Computed values

At the r²SCAN level, germanium (Ge) [Fd-3m] (under uniaxial compression along [110], all other stress components relaxed) shows a lateral strain ε_lat normal to the plane containing the load axis and [001] at 12% longitudinal compressive strain of 1.2 %, a lateral strain ε_lat normal to the plane containing the load axis and [001] at 14% longitudinal compressive strain of 2.2 %, a lateral strain ε_lat normal to the plane containing the load axis and [001] at 15% longitudinal compressive strain of 3.0 %, a lateral strain ε_lat normal to the plane containing the load axis and [001] at 15.5% longitudinal compressive strain of 3.5 % and a lateral strain ε_lat normal to the plane containing the load axis and [001] at 16% longitudinal compressive strain of 5.4 %. According to HSE06 (partly with r2SCAN force constants) + T-matrix and Boltzmann transport, a Ti_Ga center in wurtzite gallium mononitride (charge state +1, free-carrier scattering neglected, defect concentration 1 × 10²⁰ cm⁻³) (remark: the same calculation in r2SCAN missed its lab check on dopants that give free carriers; the defect's scattering is probably a little low; from a small supercell, whose images affect the defect strongly) has a phonon thermal conductivity normal to the c-axis at 300 K of 186 W/m·K and a lattice thermal conductivity along the c axis at 300 K of 177 W/m·K. According to transition-state theory on PBEsol with r2SCAN+rVV10's prefactor, a single Cu adatom on Cu(111) with Ta in a quarter of its top layer (remark: not checked against measurements; the added element's arrangement is assumed; the prefactor is assumed, and may be tenfold off) has a rate constant kex(25 °C) per path for exchange with a surface atom of 81000 s⁻¹, a rate constant kex(100 °C) per path for exchange with a surface atom of 2.7e+06 s⁻¹, a rate constant kex(250 °C) per path for exchange with a surface atom of 1.5e+08 s⁻¹ and a rate constant kex(400 °C) per path for exchange with a surface atom of 1.4e+09 s⁻¹. According to harmonic transition-state theory on optB88-vdW//rev-vdW-DF2, the Al(CH3)2* + RuF5* → Al(CH3)2F* + RuF4* step on the (100) surface of RuAl with Al termination (remark: the same calculation in rev-vdW-DF2 missed its lab check on barriers; a lower minimum lies just before the saddle) has a log10(kf/s⁻¹) at 200 °C, per site at unit coverages of 10.1, a log10(kf/s⁻¹) at 300 °C, per site at unit coverages of 10.6 and a log10(kf/s⁻¹) at 400 °C, per site at unit coverages of 11.1. According to harmonic transition-state theory on rev-vdW-DF2, the surface reaction NH2* + O* → NH* + OH* on the Si-terminated Mo3Si(110) surface (remark: this method missed its lab check on barriers; a lower minimum lies just before the saddle) has a log10(kf/s⁻¹) at 200 °C, per site at unit coverages of 6.4, a log10(kf/s⁻¹) at 300 °C, per site at unit coverages of 7.6 and a log10(kf/s⁻¹) at 400 °C, per site at unit coverages of 8.4. According to LAK on r2SCAN geometries, an O atom (bonded to 1 In, 1 Ga and 1 Zn; 2.99 Å from the defect) at interstitial H (charge -1; as a hydroxyl; nearest metals Zn at 2.6 Å, Ga at 2.6 Å, Ga at 2.7 Å, In at 3.3 Å and In at 3.3 Å) in amorphous In-Ga-Zn oxide (In:Ga:Zn = 1:3:2) (remark: such values missed their lab check; a learned potential made the glass; metals trap two of the electrons, and in HSE06 such forms are almost never as stable as charge +1) has a nuclear quadrupole coupling constant C_Q of ¹⁷O of 4.05 MHz. At the r2SCAN + Boltzmann transport with a constant relaxation time level, CaPdAl [Pbcm] (r2SCAN structure, axes c < a < b) (remark: this method missed its lab check on Hall coefficients for a constant mean free path; so anisotropic that a polycrystal's value can lie far from the mean) shows an ordinary Hall coefficient for B ∥ a and ωcτ ≪ 1 at 295 K (RH < 0 for electrons) of 0.065 ×10⁻¹⁰ m³/C, an ordinary low-field Hall coefficient RH for B ∥ b at 295 K (negative for electrons) of -6.57 ×10⁻¹⁰ m³/C, a 295 K low-field ordinary Hall coefficient (B along c, electrons negative, holes positive) of -7.83 ×10⁻¹⁰ m³/C and an ordinary ⟨RH⟩ (295 K, B → 0, orientation average) of -4.78 ×10⁻¹⁰ m³/C. According to B2GP-PLYP-D3(BJ)//ωB97X-D3(BJ), the gas-phase dissociation TiCl2(OtBu) → TiCl(OtBu) + Cl (remark: not checked against measurements) has a D_0 of 4.77 eV. At the transition-state theory on ωB97M-V//r2SCAN+rVV10 level, the reaction [C5H7O2]* + MoO2Cl2 → Cl* + [C5H7O2]MoO2Cl* at a full inhibitor layer of acetylacetone (enol) (bound by Hacac + OH* → C5H7O2* + H2O; 3.0 per nm²), less one molecule per cell, on hydroxylated m-ZrO2(-111) with 4.5 bridging OH/nm² (1.33 nm² supercell, gas pressure 10 Pa) (remark: not checked against measurements; the product can fall back, so it assumes a further step that takes 1 s; the reference layer relaxed to a lower form; with estimated vibrations) shows a log10 of the net turnover frequency in s⁻¹ at 250 °C, neglecting competing reactions of -6.6, a log10 of the net turnover frequency in s⁻¹ at 400 °C, neglecting competing reactions of -8.3 and a log10 of the net turnover frequency in s⁻¹ at 550 °C, neglecting competing reactions of -9.5. According to PBE0-D3(BJ) on r2SCAN+rVV10 geometries, the reaction Si-CH3 + HF → Si-F + CH4 of one molecule with one Si-CH3 bond in organosilicate glass (SiCOH) with one methyl group to each Si (modelled as Si22C22O33H66) (lowest found in a search over such bonds) (remark: the same calculation in r2SCAN+rVV10 missed its lab check on reaction energies; the glass is a bond-switching model) has a net reaction energy (zero at infinitely separated molecule and glass, byproduct evolved as free gas, exothermic negative) of -1.55 eV. At the LDA level, w-AlN:Cr with Cr at 4.17% of cation sites (σ = 0, single SQS configuration, Al46Cr2N48) (remark: not checked against measurements) shows an a-axis length of 3.096 Å and a unit-cell dimension along the c axis of 4.939 Å. At the optB88-vdW//rev-vdW-DF2 level, CH3CH(CH3)CH3 surface species on an WSi2(112) slab (tetragonal, Si-terminated) (remark: the same calculation in rev-vdW-DF2 missed its lab check) shows an adsorption energy ΔE_ads (exothermic negative) of -0.50 eV and a formation energy ΔEf with respect to gaseous CH4 and H2 of 1.40 eV. According to ωB97M(2)//PBE0-D3(BJ), the gas-phase reaction [InMe2(NEtMe)]2 → 2 InMe2(NEtMe) (remark: not checked against measurements) has a ΔH_298K of dissociation of 210.9 kJ/mol. At the r²SCAN level, an O atom (neighbours Ga at 1.95 Å (which has 3 O), In at 2.23 Å (6 O), In at 2.23 Å (6 O), In at 2.37 Å (6 O); 2.6 Å from the defect) at an O vacancy (charge 0; the missing O was bonded to 1 In and 2 Ga; nearest metals Ga at 1.7 Å, Ga at 1.7 Å, In at 2.5 Å, In at 2.9 Å and Ga at 3.2 Å) in amorphous In-Ga-O with In:Ga = 1:1 (remark: not checked against measurements; a learned potential made the glass; with the core hole its sign may differ) shows a ΔEB(O 1s, initial state) with respect to the pristine-film O average of 0.11 eV and an initial-state oxygen 1s core-electron binding energy minus that of the same atom without the defect of 0.69 eV. At the r2SCAN+rVV10 level, one H2O molecule in regular-density glassy SiO2 (structure created by bond switching) (saddle-point configuration at one amorphous cell's Si8O8 ring bottleneck, nearest atom 1.98 Å from the center in the gas-free matrix, minimum penetrant–matrix distance H–O 1.60 Å) (remark: the glass is a bond-switching model) shows a highest harmonic normal-mode frequency of the gas species with the glass network fixed of 3780 cm-1, a 2nd highest harmonic frequency of the guest (host atoms fixed) of 3650 cm-1, a 3rd highest harmonic vibrational wavenumber of the guest in the rigid glass of 1640 cm-1, a guest harm. vib. freq. (4th highest, glass fixed) of 600 cm-1, a guest harm. vib. freq. (5th highest, glass fixed) of 530 cm-1 and a guest harm. vib. freq. (6th highest, glass fixed) of 430 cm-1. According to RPBE ΔSCF on r2SCAN+rVV10 geometries, a surface Ir atom (bonded to 9 Ir, and to Cl and Ta of the adsorbate; 0.1 Å above the adsorbate-free surface's top heavy atom; one of 2 alike) beside intact adsorbed TaCl5 on bare Ir(111) (coverage 0.98 per nm²) (remark: its lab check passed, but had no case like this) has an Ir 4f7/2 core-level binding energy relative to EF (calibrated against one experimental peak) of 60.55 eV and an Ir 4f7/2 core-level shift with respect to the substrate line of -0.26 eV. At the PBE0-D3(BJ)/SMD//B3LYP-D4 level, the aqueous cleavage of the Si-Si bond of Si(SiH3)(PH2)(OH)-SiH3 (a cluster model of silicon with phosphorus) by F⁻ (associative attack at 1 molar etchant, with 3 more water molecules included explicitly) (remark: this method missed its lab check; the change with temperature is unreliable) shows a common logarithm of the transition-state theory (TST) rate per bond per second in 1 molar etchant at 80 °C of 0.4. At the ωB97M-V//ωB97X-D3(BJ) level, the gas-phase dissociative ionization e⁻ + InCl3(NHMe2) → InCl3⁺ + HNMe2 + 2 e⁻ (remark: not checked against measurements) shows a thermochemical threshold Eth(0 K) of 12.53 eV. According to RPBE on rescaled PBEsol geometries, an isolated 1.2 nm thick (110) slab of cobalt monoaluminide (CoAl) [Pm-3m] (6-atomic-layer-thick film) has a N(EF) of 0.553 states/(eV atom). At the r²SCAN level, a pair of substitutional copper (replacing aluminum) and interstitial hydrogen atoms in aluminium (Al) [Fm-3m] (108-site supercell, pair distance 1.80 Å, no shared host neighbors, H coordinated to 3 Al) shows a change in relaxation volume upon pair formation of 0.5 Å^3, a maximum displacement d_max of the host atoms of 0.07 Å, a Bader charge on Cu of -0.94 e, a minimum Cu-Al distance of 2.59 Å, a distance of the copper atom from its nominal lattice position of 0.29 Å and a Bader charge on H of -0.95 e. According to PBE0-D3(BJ)//ωB97X-D3(BJ), the gas-phase ion-pair formation e⁻ + Zr(iPr)Cl3 → ZrCl3⁻ + iPr⁺ + e⁻ (remark: not checked against measurements; a ground state's spin is unsure) has a thermochemical threshold Eth(0 K) of 8.68 eV. At the harmonic transition-state theory on optB88-vdW//rev-vdW-DF2 level, the reaction SiHI3* → SiHI2* + I* on Ni/Si-terminated NiSi(111) (remark: the same calculation in rev-vdW-DF2 missed its lab check on barriers; the saddle is mainly another motion than the bond's breaking; further bonds break past the saddle) shows a decadic logarithm of the forward rate coefficient in s⁻¹ at 200 °C of 11.3, a decadic logarithm of the forward rate coefficient in s⁻¹ at 300 °C of 11.5, a decadic logarithm of the forward rate coefficient in s⁻¹ at 400 °C of 11.7, a log10 of the reverse rate constant in s⁻¹ at 300 °C, per site at unit coverages of -2.1 and a log10 of the reactive sticking coefficient at 300 °C of 0.0. At the HSE level, V_N-O_N in sinoite (disilicon dinitride oxide) (charge -1, spin 1/2, about C1 symmetry, nucleus: N with 3 Si at 1.69 to 1.88 Å, 1.88 Å from the atom with the most spin) shows a ¹⁴N A-tensor eigenvalue of smallest magnitude of 59.8 MHz, a nitrogen-14 hyperfine interaction tensor eigenvalue with the middle absolute value of 60.0 MHz, a largest-magnitude principal value of the ¹⁴N hyperfine tensor of 67.7 MHz and a part of the ¹⁴N hyperfine constant a_iso due to core-electron spin polarization of -1.36 MHz. According to HSE, a Mo_Te center in α-tellurium(IV) oxide (atoms exchanged with reservoirs of the pure elements) (remark: a hybrid suits this metal reservoir poorly; not checked against measurements) has a formation energy with the Fermi level at midgap of -1.42 eV, a stable charge state q at midgap EF of 0.00 e, a formation energy in the +2 charge state with the Fermi level at the valence band maximum of -5.52 eV, a formation energy in the 0 charge state with the Fermi level at the valence band maximum of -1.42 eV, a formation energy in the -1 charge state with the Fermi level at the valence band maximum of 1.17 eV and a formation energy in the -2 charge state with the Fermi level at the valence band maximum of 4.39 eV.